Computed values

We ran one-shot HSE06 on r2SCAN+rVV10 orbitals and geometries on a free-standing (101) film of 6 cation layers cut from polar orthorhombic (Pca21) Hf0.5Zr0.5O2 (polar axis c, Hf and Zr in alternate planes, 1×2 cell, with 1 × (O²⁻ added on the positive face and O²⁻ taken off on the negative face) per 74 Å² cell) (remark: not checked against measurements; the bare film is only metastable) and found that its formation energy per surface charge pair, referenced to the bare film (negative values are favorable) is -0.430 eV and its ΔIP vs. bare film (bulk VBM reference, mean of both surfaces) is -0.23 eV. When a t-HfO2 (101) slab in vacuum (P42/nmc, 3 cation layers) (4 oxygen per 45 Å² of each face exchanged for 2 fluorine apiece, indices for lattice parameters 3.6, 3.6 and 5.2 Å) is calculated with PBEsol on r2SCAN+rVV10 geometries (remark: not checked against measurements; the bare film is only metastable; it may have no barrier to the lower form; only metastable), the total-energy change per oxygen atom of the bare film replaced by 2 F, with uptake of HF and release of H2O (exothermic if negative) is -1.259 eV. We ran r2SCAN on r2SCAN+rVV10 geometries on a free-standing (112) film of 8 cation layers cut from tetragonal (P42/nmc) ZrO2 (indexed on a 3.6 × 3.6 × 5.2 Å cell, with 5 H2O taken up on each face per 37 Å² cell) (remark: the same calculation in r2SCAN+rVV10 missed its lab check; the bare film is only metastable; it may have no barrier to the lower form; only metastable) and found that its E_ads per H2O on the clean slab (negative if exothermic) is -1.125 eV. We ran LDA on r2SCAN+rVV10 geometries on a free-standing θ-Al2O3(001) slab (C2/m) with 6 cation layers (2×1, NH groups on 2 O sites per face per 34 Å² cell, cell for indices 11.8 × 2.9 × 5.6 Å) (remark: not checked against measurements) and found that its energy per O-to-NH exchange on the clean film by reaction with NH3 and loss of H2O (products minus reactants) is 0.536 eV.